We ran ωB97X-D3(BJ) on gaseous MgI(OH) (name: hydroxoiodomagnesium) and found that its r(Mg-I) is 2.510 Å, its r(Mg-O) is 1.754 Å and its I–Mg–O interatomic angle is 180 deg.
We ran ωB97X-D3(BJ) on gaseous MgI(OH)⁻ (doublet, anion of: hydroxoiodomagnesium) and found that its r(Mg-I) is 2.716 Å, its r(Mg-O) is 1.871 Å and its I–Mg–O interatomic angle is 115 deg.